First-principles data

the gas-phase reaction HCOOH → HCO + OH by a collision-limit estimate on r2SCAN-D4//PBE0-D3(BJ) with Lindemann falloff (remark: not checked against measurements) → log10 of an upper bound on the rate constant in s⁻¹ at 300 °C, in 100 Pa of N2 -26.4
the gas-phase reaction Al(C2H5)2(CH3O) → Al(C2H5)(CH3O) + C2H5 by a collision-limit estimate on CCSD(T)//PBE0-D3(BJ) with Lindemann falloff (remark: not checked against measurements) → log10 of an upper bound on the rate constant in s⁻¹ at 300 °C, in 100 Pa of N2 -9.1
gas-phase reaction ZrCpCl3 → ZrCl3 + Cp by a collision-limit estimate on PBE0-D3(BJ) with Lindemann falloff (remark: not checked against measurements) → log10 of an upper bound on the rate constant in s⁻¹ at 300 °C, in 100 Pa of N2 -17.9
gas-phase reaction (CH3)2NNH2 → CH3NNH2 + CH3 by a collision-limit estimate on PBE0-D3(BJ) with Lindemann falloff (remark: not checked against measurements) → log10 of an upper bound on the rate constant in s⁻¹ at 300 °C, in 100 Pa of N2 -4.6
gas-phase reaction Al(CH3)2I → Al(CH3)2 + I by a collision-limit estimate on ωB97M-V//PBE0-D3(BJ) with Lindemann falloff (remark: not checked against measurements) → log10 of an upper bound on the rate constant in s⁻¹ at 300 °C, in 100 Pa of N2 -16.6
gas-phase reaction MoO2Br → MoOBr + O by a collision-limit estimate on PBE0-D3(BJ) with Lindemann falloff (remark: not checked against measurements) → log10 of an upper bound on the rate constant in s⁻¹ at 300 °C, in 100 Pa of N2 -39.2
the gas-phase reaction BH2Br → BH2 + Br by a collision-limit estimate on CCSD(T)//PBE0-D3(BJ) with Lindemann falloff (remark: not checked against measurements) → log10 of an upper bound on the rate constant in s⁻¹ at 300 °C, in 100 Pa of N2 -28.3
the gas-phase reaction Ru(MeCp)2 → Ru(MeCp) + MeCp by a collision-limit estimate on ωB97M-V//PBE0-D3(BJ) with Lindemann falloff (remark: not checked against measurements; unsure, as CCSD(T) disagrees) → log10 of an upper bound on the rate constant in s⁻¹ at 300 °C, in 100 Pa of N2 -30.0
gas-phase reaction Cu(hfac)2 → Cu(hfac) + hfac, hfac: hexafluoroacetylacetonate by a collision-limit estimate on PBE0-D3(BJ) with Lindemann falloff (remark: not checked against measurements) → log10 of an upper bound on the rate constant in s⁻¹ at 300 °C, in 100 Pa of N2 -7.7
gas-phase reaction WO3 → WO2 + O by a collision-limit estimate on PBE0-D3(BJ) with Lindemann falloff (remark: not checked against measurements; the products need a change of spin) → log10 of an upper bound on the rate constant in s⁻¹ at 300 °C, in 100 Pa of N2 -39.3
gas-phase reaction Ir(acac)(cod) → Ir(CH3)(cod) + CH3C(O)CHCO, acac: acetylacetonate, cod: 1,5-cyclooctadiene by transition-state theory on CCSD(T)//PBE0-D3(BJ) with Lindemann falloff (remark: the same calculation in ωB97M-V missed its lab check on main-group rates; the saddle lies below the separated products; a bond opens before this saddle, over an unknown barrier) → log10 of an upper bound on the rate constant in s⁻¹ at 300 °C, in 100 Pa of N2 -7.2
gas-phase reaction TiI4 → TiI3 + I by a collision-limit estimate on r2SCAN-D4//PBE0-D3(BJ) with Lindemann falloff (remark: not checked against measurements) → log10 of an upper bound on the rate constant in s⁻¹ at 300 °C, in 100 Pa of N2 -7.9